{"compound": "tetragonal Ca2AgAl7", "space_group": "P4mm", "system": "neutral vacant Al site (site 3 of 5), 40 atoms/cell", "method": "DFT-r2SCAN", "DOS near EF (about ±0.4 eV) [states/eV per atom]": 0.273}
{"compound": "monoclinic La2Ni3Ga2", "space_group": "P21/m", "method": "DFT-HSE06", "DOS near EF (about ±0.4 eV) [states/eV per atom]": 0.499}
{"compound": "monoclinic FeCo2InN", "space_group": "P2/m", "method": "mBEEF", "DOS near EF (about ±0.4 eV) [states/eV per atom]": 0.408, "electron spin polarization in an energy window around EF [%]": -52.18, "maximum atom-resolved spin moment [μB]": 2.335}
{"compound": "6R-TaS2", "space_group": "R3m", "system": "Li-on-Ta substitution (site 2 of 2), 1/8 substitution", "method": "DFT (LDA)", "DOS near EF (about ±0.4 eV) [states/eV per atom]": 0.469}
{"compound": "orthorhombic ZrNb2P", "space_group": "Cmcm", "method": "DFT-HSE06", "DOS near EF (about ±0.4 eV) [states/eV per atom]": 0.352}
{"compound": "rock-salt LuSe", "space_group": "Fm-3m", "method": "SOGGA", "DOS near EF (about ±0.4 eV) [states/eV per atom]": 0.420}
{"compound": "tetragonal Ag15In4Sn", "space_group": "P4/mmm", "system": "neutral vacant In site (site 1 of 2), 40 atoms/cell", "method": "DFT-r2SCAN", "DOS near EF (about ±0.4 eV) [states/eV per atom]": 0.291}
{"compound": "Ca5Bi3", "space_group": "P63/mcm", "system": "neutral Ca-on-Bi antisite, 32-atom cell", "method": "DFT-r2SCAN", "DOS near EF (about ±0.4 eV) [states/eV per atom]": 0.349}
{"compound": "orthorhombic La2Co4SiGeN2", "space_group": "Amm2", "method": "HSEsol", "DOS near EF (about ±0.4 eV) [states/eV per atom]": 0.283, "electron spin polarization in an energy window around EF [%]": -0.89, "maximum atom-resolved spin moment [μB]": 1.859}
{"compound": "hexagonal Co2Al5", "space_group": "P63/mmc", "system": "Cu-on-Al substitution (next to 6 Al and 6 Co), 1/20 substitution", "method": "DFT-PBEsol", "DOS near EF (about ±0.4 eV) [states/eV per atom]": 0.390}
{"compound": "trigonal In3AlAsSb3", "space_group": "P3m1", "system": "neutral As antisite on the Sb site (site 1 of 3), 32 atoms/cell", "method": "DFT-PBEsol", "DOS near EF (about ±0.4 eV) [states/eV per atom]": 0.068}
{"compound": "TiCo2Al3", "space_group": "P4/mmm", "method": "r2SCAN+SOC", "DOS near EF (about ±0.4 eV) [states/eV per atom]": 0.544}
{"compound": "orthorhombic SrAg5Al7", "space_group": "Imm2", "method": "DFT-r2SCAN", "DOS near EF (about ±0.4 eV) [states/eV per atom]": 0.234}
{"compound": "tetragonal ScRhAu2", "space_group": "P4/mmm", "system": "Mg-on-Sc substitution, 1/8 substitution", "method": "DFT-r2SCAN", "DOS near EF (about ±0.4 eV) [states/eV per atom]": 0.173}
{"compound": "tetragonal Ag2In5", "space_group": "I4/mmm", "method": "DFT-PBEsol", "DOS near EF (about ±0.4 eV) [states/eV per atom]": 0.394}
{"compound": "monoclinic Ca3Mg3In8", "space_group": "C2/m", "system": "neutral Ca self-interstitial, 28 atoms/cell", "method": "optB88-vdW", "DOS near EF (about ±0.4 eV) [states/eV per atom]": 0.401}
{"compound": "MoVS3Te", "space_group": "P-6m2", "system": "neutral S-on-Te antisite, 36-atom cell", "method": "r2SCAN+D3(BJ)", "DOS near EF (about ±0.4 eV) [states/eV per atom]": 0.316, "electron spin polarization in an energy window around EF [%]": -25.19, "total spin magnetic moment of the cell [μB]": 5.787, "maximum atom-resolved spin moment [μB]": 1.009}
{"compound": "tetragonal Y2CoNiB2N2", "space_group": "P-4m2", "system": "Cd-on-Co substitution, 1/4 substitution", "method": "r2SCAN+rVV10", "DOS near EF (about ±0.4 eV) [states/eV per atom]": 0.346}
{"compound": "monoclinic Mg3LaRh8", "space_group": "Cm", "system": "neutral vacant Rh site (site 2 of 4), 36 atoms/cell", "method": "SG4", "DOS near EF (about ±0.4 eV) [states/eV per atom]": 0.952}
{"compound": "rhombohedral Ca2Pt3Sn", "space_group": "R-3m", "system": "Ni-on-Pt substitution, 1/12 substitution", "method": "r2SCAN+rVV10", "DOS near EF (about ±0.4 eV) [states/eV per atom]": 0.436}
{"compound": "V3Mo2Ru", "space_group": "P4/mmm", "system": "Ni substituting for Ru, 1 in 4", "method": "DFT-HSE06", "DOS near EF (about ±0.4 eV) [states/eV per atom]": 0.574}
{"compound": "cubic PdAl2", "space_group": "Fm-3m", "system": "Sn-on-Pd substitution, 1/16 substitution", "method": "DFT (LDA)", "remark": "doubtful", "DOS near EF (about ±0.4 eV) [states/eV per atom]": 0.345}
{"compound": "rhombohedral Hf3Rh4In", "space_group": "R-3m", "system": "neutral interstitial O, 32 atoms/cell", "method": "DFT-r2SCAN", "DOS near EF (about ±0.4 eV) [states/eV per atom]": 0.587}
{"compound": "ScPdZn4", "space_group": "F-43m", "system": "neutral Pd vacancy, 24-atom cell", "method": "DFT-PBEsol", "DOS near EF (about ±0.4 eV) [states/eV per atom]": 0.555}